Calculated properties

HgMgSi2As4 (I-4); r²SCAN; shear modulus 34 GPa; Young's modulus 86 GPa
Al2LuLaBa2O8 (P21); r²SCAN; magnetic moment 0.00 μB per atom
Th3P4-type Th3Sb4; HSE; calculated band gap 0.27 eV
4H-Si; r2SCAN, quasi-harmonic to first order; mean linear thermal expansion at 300 K by r2SCAN 2.8 10⁻⁶/K; mean linear thermal expansion from 300 to 1000 K by r2SCAN 3.9 10⁻⁶/K; mean Grüneisen parameter at 300 K by r2SCAN 0.50; thermal pressure coefficient at 300 K by r2SCAN 0.81 MPa/K; thermal expansion along a at 300 K by r2SCAN 2.8 10⁻⁶/K; thermal expansion along b at 300 K by r2SCAN 2.8 10⁻⁶/K; vs experiment: Si (Fd-3m): Grüneisen parameter 0.44 (single crystal, 300 K); Si (phase not stated): linear thermal expansion coefficient 2.6 10⁻⁶/K (substrate, simulation input)
Tm2W3O12 (Pba2); r2SCANh; formation energy -2.85 eV per atom
Pd3Si2 (P21/m), (110) slab; r²SCAN; surface energy 1.21 J/m²
ZrAsTe (P4/nmm); r2SCAN+D4; formation energy -0.99 eV per atom
CrGeTaN4 (P4122); r²SCAN; volume 10.7 Å³ per atom
Zn3CuPd5 (I4mm); r²SCAN; magnetic moment 0.00 μB per atom
B21O24N5 (C2); HSE; calculated band gap 6.43 eV
Al4Rh3Ru (Im-3m); r²SCAN; volume 13.2 Å³ per atom
Al2IrRu2CoTi2 (R3m); r²SCAN; shear modulus 141 GPa; Young's modulus 352 GPa
W2TeSeS2 (Amm2); DD-r2SCANH with spin-orbit coupling; excess of the least direct gap over the band gap by DD-r2SCANH 0.38 eV
Er5Si3 (P63/mcm); r2SCAN+rVV10; bulk modulus 83 GPa
MgNb2O4 (P-3m1); r2SCAN+rVV10; density 5.97 g/cm³; cohesive energy 6.39 eV/atom
BaLi2S2 (I4/mmm), temperature: 300; Boltzmann equation in PET-MAD, on a structure that the potential relaxed and DFT didn't; share of the lattice thermal conductivity that is tunnelling between modes at 300 K by the Boltzmann equation in a learned potential 3.34 %; share of the heat-carrying phonons' scattering that is by four-phonon collisions at 300 K by the Boltzmann equation in a learned potential 18.4 %; free path beyond which half of the heat is carried at 300 K by the Boltzmann equation in a learned potential 14.1 nm; lattice thermal conductivity along a at 300 K by the Boltzmann equation in a learned potential 4.87 W/(m K); lattice thermal conductivity along b at 300 K by the Boltzmann equation in a learned potential 4.87 W/(m K); lattice thermal conductivity along c at 300 K by the Boltzmann equation in a learned potential 3.37 W/(m K)